According to HSE06 on r2SCAN geometries, an O atom (bonded to 4 Zn; 3.48 Å from the defect) at interstitial H (charge +1; as a hydroxyl; nearest metals Ga at 2.5 Å, Zn at 2.6 Å, Zn at 2.6 Å, Ga at 2.7 Å and In at 2.7 Å) in a-In–Ga–Zn–O with cation ratio In:Ga:Zn = 1:1:2 (remark: such values missed their lab check; a learned potential made the glass) has a C_Q(¹⁷O) of -2.77 MHz. At the ωB97M-V//ωB97X-D3(BJ) level, gaseous AgCp (name: (cyclopentadienyl)silver) (remark: not checked against measurements) shows a vertical IE of 7.40 eV, an ionization energy (adiabatic) of 7.08 eV, an electron affinity (vertical) of 1.05 eV, an AEA of 1.22 eV and an E(neutral) − E(anion) at the anion's equilibrium geometry of 1.40 eV. At the DFT (r2SCAN) level, H at an interstitial site in low-density amorphous InGaZnO4, ρ = 5.53 g cm⁻³ (simulation cell of 168 atoms, sample ID 5, Fermi level at the conduction band bottom, energies vs. ½H2) (remark: a learned potential made the glass; not checked against measurements) shows a minimum formation energy among the sites for charge +1 of -1.39 eV and a lowest formation energy over sites at charge -1, considering only hydride configurations at -1 of 0.25 eV. According to r2SCAN on r2SCAN+rVV10 geometries, an N atom (in C3H8N; bonded to 2 C, and to Zr of the surface) of the adsorbed product of the step Hf(NEtMe)4 → Hf(NEtMe)3* + NEtMe* on bare monoclinic-phase ZrO2 (-111) substrate (θ = 0.75 nm⁻²) (remark: the product may have lower forms) has an atoms-in-molecules (AIM) charge on N in the ground state of -1.27 e, a N Bader charge (core-hole state, incl. hole charge) of -1.21 e and an adsorbate's uptake of Bader electrons in response to core ionisation (overstates the charge transfer) of 0.32. At the PBEsol on r2SCAN+rVV10 geometries level, a free-standing HfO2 slab (parent phase: polar orthorhombic Pca21, orientation: (011), cation layers: 6) (polarized along c, with F⁻ adsorbates on the positive surface and fluorine substituted for oxygen on the negative, each at a coverage of 1 per 37 Å²) (remark: not checked against measurements) shows a γ_surf (mean of both faces, relative to the crystal and free HF and H2O at 0 K) of 0.96 J/m2, a total energy referenced to the monoclinic (P21/c) bulk crystal and isolated HF and H2O at T = 0 K of 430.0 meV per cation, a total energy of the corresponding bulk phase relative to the bulk m-phase (P21/c) of 60.0 meV per cation, a reaction energy per pair of surface charges added to the bare film, consuming HF and releasing H2O (negative = favorable) of -4.087 eV and an electron potential energy in vacuum outside the positive polar surface minus that outside the negative one of 1.83 eV. At the DFT (r2SCAN) level, monoclinic (P21/c) Hf0.5Zr0.5O2 with Y on 6.25% of the cation sites, Ti on 3.12% of the cation sites and compensating vacancies on 1.56% of the O sites (stress-free, one quasi-random Zr15Hf14Y2TiO63 cell) (remark: not checked against measurements) shows a mean optical dielectric constant of 4.67. At the DFT (r2SCAN) level, the asymmetric 30.0° tilt grain boundary about [0001], (1 -2 1 0)/(1 -1 0 0) in hcp Ru (remark: not checked against measurements) shows an interfacial energy of the grain boundary of 2.03 J/m2. At the r2SCAN+rVV10 level, wurtzite-structure AlN containing 16.7 at.% magnesium and 16.7 at.% silicon relative to total cations (no applied stress, one SQS realization with cell contents Al32Mg8Si8N48) shows an average Bader charge of Al of 2.50 e, an average Bader charge of Mg of 1.69 e, an average Bader charge of Si of 3.15 e and an average Bader charge of N of -2.47 e. At the r2SCAN+rVV10 level, the band of the Ge-O stretch of OH bonded to Ge (2 modes per cell) at the reacting site before the step O-H* + Hf(NMe2)4 → O-Hf(NMe2)3* + HNMe2 on (2×1)-reconstructed Ge(100) surface with each dimer capped by one OH and one H and all OH on the same side of the row (slab model with a cell area of 1.3 nm²) shows a mean bond length ⟨r⟩ of the stretching bonds of 1.805 Å and a Cartesian interatomic force constant along the bond of 18.8 eV/Å². At the r2SCAN+rVV10 with PBEsol's Born charges and ε∞ level, anatase TiO2:Sr,H (1 Sr replacing Ti, 2 interstitial H, 8-formula-unit cell) (most stable ordering identified (P2), optimized at zero stress, undistorted anatase axes labeled so that a ≤ b, single-domain state at 0 K and fixed strain) (remark: this method missed its lab check) shows a dielectric constant along b between fields of ±1 MV/cm of 34.9, an induced polarization along b at 1 MV/cm (stiffer sense) of 3.00 μC cm⁻², a b-axis energy storage density (ESD) at 1 MV/cm in the stiffer sense of 1.49 J/cm³, an induced polarization ΔP at E = 1 MV/cm in the more polarizable sense of b of 3.01 μC cm⁻² and an energy storage density at 1 MV/cm along b, in the softer direction of 1.49 J/cm³. At the optB88-vdW on rev-vdW-DF2 geometries level, an ordered monolayer of the aminosilane C10H17NSi (O-H* + R-SiMe2(NMe2) → O-SiMe2R* + HNMe2, R = phenyl) on silanol-terminated (101) alpha-cristobalite SiO2 with 4.9 Q³ Si-OH sites per nm² (2.45 molecules/nm², 2 per cell) (remark: this kind of calculation missed its lab check; such changes were mostly too negative) shows a coating-induced vacuum level shift without band bending of -0.80 eV. According to RPBE//rev-vdW-DF2, the dissociation of adsorbed CH3CN into adsorbed CH2CN and H on the N/Ti-terminated TiN(100) surface (remark: not checked against measurements) has a reaction energy for separately adsorbed reactants and products of 0.35 eV. According to DFT (LDA), wurtzite AlN containing 25 at.% scandium relative to total cations ((0001) film, equibiaxial strain +3%, one SQS realization, cell contents Al36Sc12N48) (remark: not checked against measurements) has an open-circuit LA velocity along c, v_L^D of 8.53 km s⁻¹. At the PBEsol at r2SCAN's lattice level, chlorine at the carbon position neighboring a hydrogen interstitial defect (Cl_{C}–H_{i}) in 4H-carborundum (4H polytype, charge +2, Cs symmetry, local vibrational mode: the 3rd highest of 3, a bend or wag of H across its bond to Si) (remark: the structure may be metastable in r2SCAN) shows a harmonic frequency ω of 1228 cm-1. According to r2SCAN+rVV10, Si2Cl6 on the rutile SnO2 (110) surface, bare (adsorbed as the whole molecule, 0.78 per square nanometre) (remark: at best metastable, as a reacted form is lower in r2SCAN+rVV10; some Bader basins are ill defined) has a total Bader charge summed over the adsorbate atoms, net of nuclear charge of 0.12 e. At the HSE06 ΔSCF on r2SCAN geometries level, carbon at the oxygen position neighboring nitrogen at the oxygen position (CO–NO) in beta-gallia in C2/m (charge +3, on the O site with 3 Ga at 1.84 to 1.94 Å, atom: C with 1 N at 1.29 Å, 1 O at 1.38 Å and 1 Ga at 2.05 Å, part of the defect) (remark: such values missed their lab check) shows a C 1s core-level binding energy shift relative to interstitial C in charge state +4 of -4.35 eV. According to LAK on r2SCAN geometries, an O atom (bonded to 1 In, 1 Ga and 2 Zn; to 2 In and 2 Zn without the defect; 2.63 Å from the defect) at interstitial H (charge -1; as a hydroxyl; nearest metals Ga at 2.5 Å, In at 2.5 Å, In at 2.6 Å, In at 2.7 Å and Zn at 2.8 Å) in a-In–Ga–Zn–O with cation ratio In:Ga:Zn = 1:1:4 (remark: such values missed their lab check; a learned potential made the glass; it may ionize in a larger cell; metals trap two of the electrons, and in HSE06 such forms are almost never as stable as charge +1; includes a lasting rearrangement of the glass) has a C_Q(¹⁷O) of -1.70 MHz. According to DFT (r2SCAN), Co at the Cu(111)/α-quartz SiO2(0001) coincidence interface with O-terminated SiO2 (substituting for Cu 1.1 Å from the interface plane, one solute atom per 0.66 nm², matched at 4:1 surface cells, rotated by 0°, SiO2 strained by 2.8% and 2.8%) (remark: not checked against measurements; an idealized interface, with no sites tried inside the SiO2) has a dopant or impurity segregation energy, bulk Cu substitutional site as zero (negative if trapped) of -0.04 eV. At the CCSD(T) with measured sublimation enthalpies level, the reaction Rh(CH2CHCH2)(CO)2(g) + 17/2 O3(g) → Rh(s) + 5 CO2(g) + 2 H2(g) + 17/2 O2(g) + 1/2 H2O(g) shows a 298 K reaction enthalpy of -32.21 eV. According to hybrid DFT (HSE06), an As atom (bonded to 1 Ga at 2.46 Å, 1 Al at 2.51 Å and 1 In at 2.69 Å; 0.0 Å from the defect's centre; 0.8 Å into the In0.5Ga0.5As from the interface) at an As dangling bond (backed by one Al, one Ga and one In) (charge -1; 0.8 Å into the In0.5Ga0.5As from the interface) in a stack of As-terminated In0.5Ga0.5As(001) capped with Al2O3 (remark: one small model of the interface; the alloy is an ordered stand-in) has a q_As (IAO, ground state) of -0.33 e. According to harmonic transition-state theory on optB88-vdW//rev-vdW-DF2, HCOOH(a) → CHOH(a) + O(a) on the Cu(111) facet (remark: the same calculation in rev-vdW-DF2 missed its lab check on barriers) has a log10 of the forward rate constant in s⁻¹ at 200 °C of -7.8, a log10 of the forward rate constant in s⁻¹ at 300 °C of -4.4, a log10 of the forward rate constant in s⁻¹ at 400 °C of -2.0, a log10 of the reverse reaction rate per site in s⁻¹ at unit coverages and 300 °C of 10.4 and a log10 of the probability of reaction per surface impingement from the gas at 300 °C of -16.5. At the DFT (PBEsol) level, the Σ11 (332)[1-10] symmetric tilt grain boundary in bcc Nb (remark: not checked against measurements) shows a work of separation of 4.07 J/m2. At the HSE06-D3(BJ)//r2SCAN+rVV10 level, the reaction Mg(N2H4)2* + 2 Cl* → Mg vacancy + MgCl2(N2H4)2(g) at a top Mg atom (originally bonded to 5 Cl) on MgCl2 surface with (10-14) orientation (in-plane supercell area: 1.56 nm2) (remark: not checked against measurements) shows an etch product desorption energy of 3.49 eV. At the r2SCAN-D4/SMD//B3LYP-D4 level, H2SO4-promoted Si–N hydrolysis of the silicon nitride model cluster SiF3-NHSiH3 in water (3 additional explicit water molecules, 1 M preassociated etchant, associative pathway) (remark: this method missed its lab check; rough, as its top isn't a saddle; ωB97M-V's Si-N barriers are far below those from measured etch rates) shows a Gibbs free energy of activation ΔG‡ at 25 °C for the greatest climb from the reactants or any previously reached minimum of 43.4 kJ/mol and a log₁₀(k_TST/s⁻¹) per bond (25 °C, [preassociated etchant] = 1 M) of 5.2. At the ωB97M-V/SMD//B3LYP-D4 with 12 explicit outer waters plus a DLPNO-CCSD(T) correction found without them level, the reaction [Ti(OH)4(H2O)2] + Br⁻ + H⁺ ⇌ [TiBr(OH)3(H2O)2] + H2O in aqueous solution (remark: not checked against measurements, and ωB97M-V/SMD's mean absolute error on binding constants is 1.8 log units) shows a logarithmic equilibrium constant log K at 25 °C of 0.0. At the harmonic transition-state theory on optB88-vdW//rev-vdW-DF2 level, SiHCl(a) → SiH(a) + Cl(a) on the Mo(110) facet (remark: the same calculation in rev-vdW-DF2 missed its lab check on barriers; the barrier may be far too high, as the path may not begin at the reactant's lowest pose) shows a log10 of the forward rate constant in s⁻¹ at 200 °C of 8.2, a log10 of the forward rate constant in s⁻¹ at 300 °C of 8.9, a log10 of the forward rate constant in s⁻¹ at 400 °C of 9.3 and a log10 of the reverse reaction rate per site in s⁻¹ at unit coverages and 300 °C of 1.2. At the r2SCAN-D4//ωB97X-D3(BJ) level, gaseous RuCl2Br2⁺ (doublet, cation of: dibromodichlororuthenium) shows a quartet–doublet electronic energy gap (E_Q − E_D) of 0.14 eV. At the rev-vdW-DF2 level, (CH3)3CNH2(a) → CH3C(CH2)(CH3)NH2(a) + H(a) on the Ir(111) facet (remark: this method missed its lab check) shows an activation barrier relative to the adsorbed reactant of 0.63 eV and an apparent activation energy relative to the gas-phase reactant of -0.94 eV. At the hybrid DFT (HSE06) level, polar orthorhombic (Pca21) Hf0.5Zr0.5O2 with Y on 18.8% of the cation sites and compensating vacancies on 4.69% of the O sites (stress-free, one quasi-random Hf13Zr13Y6O61 cell, single domain, axis 1 the long one and 3 along the polarization as counted from fluorite) (remark: not checked against measurements; the polar phase is strongly distorted; a more distorted form of the stress-free polar phase is lower) shows an e31 of -0.28 C m⁻², an e32 of -0.71 C m⁻², an e15 of 0.06 C m⁻² and an e24 of 0.64 C m⁻². According to RPBE//rev-vdW-DF2, the reaction Al(CH3)3* → Al(CH3)2* + CH3* on Al-terminated RuAl(100) precovered with 1.9 tmm per nm² (1.07 nm² cell, tmm: trimethylenemethane) has an activation barrier relative to the adsorbed reactant of 1.10 eV, an apparent activation energy relative to the gas-phase reactant of 0.93 eV and a difference in gas-referenced transition-state energy between the covered and clean surfaces (covered − clean) of 0.62 eV. According to rev-vdW-DF2, Al(CH3)Br2(a) → AlBr2(a) + CH3(a), Al3Sc(111), Al/Sc termination has a stretched Al-C bond length in the TS geometry (bond breaking) of 2.42 Å, a transition-state imaginary-mode wavenumber with immobile slab atoms, sign dropped of 161 cm-1, a transition-state net Bader charge of the adsorbate of -1.23 e and a zero-point energy correction to the forward activation energy of -0.03 eV. At the PBEsol on r2SCAN+rVV10 geometries level, a shorted capacitor of tetragonal (P4mm) PbTiO3 (001) between SrO-ended SrRuO3(001) electrodes (17 cation planes thick, ending in TiO2, cubic perovskite SrRuO3 strained to fit the film, abrupt single-domain model, with Sn in place of all the outermost cations at its top interface, at the top electrode) (remark: the same calculation in r2SCAN+rVV10 missed its lab check; sensitive to spin; a band edge is near the Fermi level in r2SCAN+rVV10, so carriers may spill into the film; carriers spilled into the film in r2SCAN+rVV10, so barriers and fields reflect a pinned band edge, not the interface; includes any change in the interface's bonding) shows a Φ_n(P away from electrode) − Φ_n(P toward electrode) of 1.16 eV.